[HSE] InAl4As3Sb2 (Imm2): computed smallest direct gap = 1.545 eV
[r2SCAN+D3(BJ)] tetragonal antiperovskite Li2HOCl: computed smallest direct gap = 6.261 eV